DFT results

At the r²SCAN level, CuAl2S3I (space group Cm) shows a calculated direct band gap of 1.979 eV.
At the r²SCAN level, rhombohedral Ag₆SeO₆ (space group R3̄) (fixed Ag₆TeO₆ cell) (remark: doubtful: the gap is so narrow that the bands may be crossed or inverted) shows a calculated direct band gap of 0.508 eV.
According to HSE06, monoclinic C₅Cl₃MnO₅Sn (space group P2₁/c) ((001)-plane biaxial strain: +1%) has a calculated direct band gap of 4.685 eV.
At the LDA level, orthorhombic PbSn₂Te₃ (space group Immm) shows a calculated direct band gap of 0.151 eV.
According to HSE06, rhombohedral CdZrO₃ (space group R3̄) has a calculated direct band gap of 4.962 eV.
According to HSE06, tetragonal ordered SrSe₀.₅Te₀.₅ (space group P4/nmm) has a calculated direct band gap of 2.533 eV and a harmonic mean of the directional hole effective masses of 0.619 m_0.
At the HSE06 level, monoclinic Cd₄Hg₆TeS₃Se₆ (space group Pm) shows a calculated direct band gap of 0.251 eV.
According to HSE06, hexagonal NaScTe₂ (space group P6₃/mmc) has a calculated direct band gap of 2.074 eV.
At the r2SCAN+rVV10 level, rhombohedral Ge₆SnTe₈ (space group R3̄) (remark: doubtful: the gap is so narrow that the bands may be crossed or inverted) shows a calculated direct band gap of 0.287 eV.
According to PBEsol, Au2CdGeS4 (space group Pmn21) (on the lattice of Au2ZnGeS4) has a calculated direct band gap of 0.868 eV.
According to HSE06, trigonal Mg₂Zn₄S₅Te (space group P3) has a calculated direct band gap of 3.378 eV.
According to LDA, hcp Ar (space group P6₃/mmc) has a calculated direct band gap of 8.403 eV. As measured, Ar (fcc, Fm-3m) has a band gap of 14.2 eV.
At the HSEsol level, tetragonal MnAlGe (space group I4mm) shows a calculated direct band gap of 1.997 eV.
At the PBE0 level, tetragonal Cu₂HgTiS₄ (space group I4̄2m) (+2.25% uniaxial strain parallel to [100]) shows a calculated direct band gap of 2.153 eV.
At the RS-DDH+SOC level, triclinic C₆H₁₂Se₂ (space group P1̄) shows a calculated direct band gap of 4.263 eV.
At the HSE06+D3 level, monoclinic Si₂H₄O₂SSe (space group Pc) (P = 2 GPa) shows a calculated direct band gap of 4.596 eV and a harmonic mean of the directional hole effective masses of 2.302 m_0.